[r2SCAN, from the Fermi surface] CrB-type SrGe: mean intraband plasma frequency = 2.56 eV
[r2SCAN+rVV10, from the Fermi surface] TaSe2S (space group P21/m): mean intraband plasma frequency = 5.12 eV
[r2SCAN+rVV10, from the Fermi surface] Y2AgHg3 (space group Pmm2): mean intraband plasma frequency = 4.55 eV
[r2SCAN, from the Fermi surface] TaTeSe (space group C2/m): mean intraband plasma frequency = 2.57 eV
[r2SCAN, from the Fermi surface] Ti2V2AlC2N (space group P63/mmc): mean intraband plasma frequency = 1.25 eV
[r2SCAN+rVV10, from the Fermi surface] Ca3Tl2Pb7H4 (space group P4/mmm): mean intraband plasma frequency = 4.87 eV
[r2SCAN+rVV10, from the Fermi surface] NiPd2Te6 (space group P-3m1): mean intraband plasma frequency = 4.79 eV
[r2SCAN+rVV10, from the Fermi surface] SrCaCu4Ga2 (space group R-3m): mean intraband plasma frequency = 5.83 eV
[r2SCAN+rVV10, from the Fermi surface] anti-CdI2-type Ti2O (space group P-3m1): mean intraband plasma frequency = 3.81 eV
[r2SCAN, from the Fermi surface] CaIrGe2 (space group Immm): mean intraband plasma frequency = 3.27 eV
[r2SCAN, from the Fermi surface] KCu4P2 (space group R-3m): mean intraband plasma frequency = 4.06 eV
[r2SCAN, from the Fermi surface] V2Fe4H (space group P4/mmm): mean intraband plasma frequency = 4.22 eV
[r2SCAN, from the Fermi surface] Ta2Ni2Ru (space group I4/mmm): mean intraband plasma frequency = 2.98 eV
[r2SCAN, from the Fermi surface] Zr5TiTe2 (space group C2): mean intraband plasma frequency = 1.40 eV
[r2SCAN, from the Fermi surface] MgZn2-type ThTc2: mean intraband plasma frequency = 3.75 eV
[r2SCAN, from the Fermi surface] Pt5Al2B (space group I-42m): mean intraband plasma frequency = 3.69 eV